According to r2SCAN+rVV10, a Fe dopant on an In site (FeIn) in ordered In0.75Al0.25As (P-43m) (alloy with an ordered atomic arrangement) has a Bader charge of the Fe atom in charge state 0 of 0.87 e and a Bader charge of the Fe atom in charge state -1 of 0.75 e.